* NiPt2S6 (nickel platinum sulfide) in P-31m: r²SCAN+rVV10 barrier to sliding 3.22 meV/Å²
* intermetallic Zr3In (100) in Pm-3n: the study of adsorption in HSE06+D4 (starting from r²SCAN's structures) adsorption energy of H by HSE06+D4 -1.18 eV
* Co5O6(OH)4 in Pnma: r²SCAN+U calculated band gap 0.80 eV
* AgKCsTeBr in Cmc21: r²SCAN+rVV10 energy of formation -1.23 eV/atom